Computed values

Within r2SCAN meta-GGA, the barium aluminum nickel germanide Ba2Al3NiGe4 (#21) (remark: doubtful: it relaxed to a cell whose proportions differ from the given one's by over 8%) is found to have an incompressibility of 53 GPa. ordered Zr2In0.5Al0.5 (#187) was studied in MACE-MPA-0 (machine-learned potential), where its incompressibility equals 103 GPa. Within HSE06 hybrid DFT, the Cu-Zn-Ga compound Cu3ZnGa2 (#123) (remark: doubtful: the cell is unstable against strain in DFT) is found to have an incompressibility of 104 GPa. SrAgSeCl (P4/nmm) was studied in GGA-PBEsol, where its incompressibility equals 45 GPa. the strontium iron phosphide SrFe2P2 (#139) was studied in PET-OMAD-S (machine-learned potential), where its incompressibility equals 90 GPa. La3Ni2Au (P4/mmm) was studied in HSE06 hybrid DFT, where its incompressibility equals 66 GPa. the zinc tantalum vanadium oxide Zn3TaVO8 (#36) was studied in GGA-PBEsol, where its incompressibility equals 118 GPa. Within GGA-PBEsol, KGaGeSe3S (P1) is found to have an incompressibility of 19 GPa. Zn3Hg3Se2S2Te2 (#8) was studied in Stillinger-Weber (force field), where its incompressibility equals 65 GPa. MgCdSi2P4 (I-4) was studied in PET-MAD-S 1.6 (machine-learned potential), where its incompressibility equals 76 GPa. Within MACE-MPA-0+D3(BJ) (machine-learned potential), the magnesium cadmium zinc telluride MgCd2Zn3Te6 (#8) is found to have an incompressibility of 45 GPa. Within r2SCAN meta-GGA, the magnesium tin selenide MgSnSe2 (#166) is found to have an incompressibility of 60 GPa. CaRb2Cl2Br2 (#139) was studied in GGA-PBEsol, where its incompressibility equals 19 GPa. Within GGA-PBEsol, the zirconium titanium copper nitride ZrTi2CuN (#123) is found to have an incompressibility of 174 GPa. the Nb-Ru-Al compound Nb3Ru4Al (#65) was studied in SevenNet-0 (machine-learned potential) (remark: doubtful: it relaxed to a cell whose proportions differ from the given one's by over 8%), where its incompressibility equals 224 GPa. Within MACE-MPA-0 (machine-learned potential), CaAl2O4 (Cmcm) is found to have an incompressibility of 181 GPa. Within rVV10, the molybdenum tin selenide MoSn2Se6 (#12) is found to have an incompressibility of 38 GPa. Ca2TeH2 (I4/mmm) was studied in GGA-PBEsol, where its incompressibility equals 46 GPa. Within GGA-PBEsol, Ca6Te2S3Se (#5) is found to have an incompressibility of 50 GPa. TaNbSi4 (Cm) was studied in PET-MAD-S 1.6 (machine-learned potential) (remark: doubtful: the cell is unstable against strain in DFT), where its incompressibility equals 121 GPa. the lanthanum gold selenide LaAuSe2 (#58) was studied in PET-OMat-S (machine-learned potential), where its incompressibility equals 40 GPa. CaCdPH (R-3m) was studied in SevenNet-l3i5 (machine-learned potential), where its incompressibility equals 50 GPa. the Ag-La-Y compound AgLa2Y (#123) was studied in r2SCAN meta-GGA, where its incompressibility equals 36 GPa. the Ba-Ca-Ag-Au compound BaCaAgAu2 (#119) was studied in PET-OMAD-S (machine-learned potential), where its incompressibility equals 50 GPa.